Computed values

Q: What does r2SCAN give for Li2ZrSO6 in R3, rhombohedral?
A: The ρ_calc is 4.221 g/cc, the nearest-neighbor distance averaged over all atoms is 1.770 angstrom, the a-axis length is 4.943 angstrom, the length of lattice vector c is 13.01 angstrom and the average distance from the S site to its 6 nearest neighbors is 1.670 angstrom.